When orthorhombic TiAgCoAl (Pmmm, no. 47) is calculated with PET-OMat-S (machine-learned potential), the lowest optical phonon at the zone centre (negative if imaginary) is 82.47 cm⁻¹.

When a free-standing 2D crystal of Pt4S4Te3Se is calculated with HSE06 (remark: doubtful), the electron affinity is 3.69 eV.